First-principles data

We ran r²SCAN on the (101) surface of CaPdZn (Pnma) and found that its specific surface energy is 0.82 J m⁻².

We ran r²SCAN, for the best-conducting or the mean polarisation on La2Pd15Au2 (R-3m) and found that its energy of the first plasmon for the polarisation of highest conductivity or averaged over polarisations is 8.50 eV.

We ran r²SCAN on PbPdCa (P-62m) and found that its total magnetic moment per atom is 0.00 μ_B/atom.

When ScNbO4 (Cmmm) is calculated with r²SCAN, the bulk modulus B is 203 GPa.

We ran Boltzmann equation in r²SCAN on wurtzite-stannite Cu2ZnGeS4 (Pmn21) and found that its proportion of κ$_{L}$ due to wave-like phonon tunnelling at 300 K (Boltzmann equation, r2SCAN) is 2.01 %, its ratio of maximum to minimum directional lattice thermal conductivity at 300 K from the Boltzmann transport equation with the r2SCAN functional is 1.21, its smallest principal value of the lattice thermal conductivity tensor at 300 K from the Boltzmann transport equation with r²SCAN is 7.71 W/(m·K), its mean ratio of phonon line width to phonon frequency at 300 K (DFT-BTE, r2SCAN) is 2.61 % and its mean phonon thermal conductivity at 300 K calculated with the r2SCAN functional is 8.67 W/(m·K).

When scheelite-type CaSeO$_{4}$ is calculated with r²SCAN, the modulus of elasticity in shear is 43 GPa and the Young's modulus E is 111 GPa.

When ZnHoAsO (P4/nmm) is calculated with r²SCAN+rVV10, the enthalpy of formation is -2.08 eV/atom.

We ran r²SCAN+U on Mo$_{3}$BaO$_{10}$ (P2$_{1}$/c) and found that its density is 5.00 g/cm^3 and its energy relative to competing phases is 6 meV atom⁻¹.

When the (01-18) As$_{2}$TeSe$_{2}$ surface (R3m) is calculated with r²SCAN+rVV10, the specific surface energy is 0.32 J m⁻².

When Al$_{2}$SiTe (I-42d) is calculated with HSEsol, the theoretical smallest valence-to-conduction band separation at the same k-point is 1.48 eV, the density is 3.36 g/cm^3 and the energy relative to competing phases is 41 meV atom⁻¹.

We ran derived from Eliashberg theory (on r²SCAN's linear response, with PBEsol's spin-orbit correction) on Zr$_{2}$Hf$_{2}$O (P4/mmm) and found that its depairing current density J$_{d}$ of the defect-free crystal is 3.2 MA/cm².

When Li$_{2}$O (Fm-3m) is calculated with HSE06, the theoretical energy gap is 6.67 eV. As measured, Li2O (Fm-3m) has a band gap of 8.0 eV (single crystal).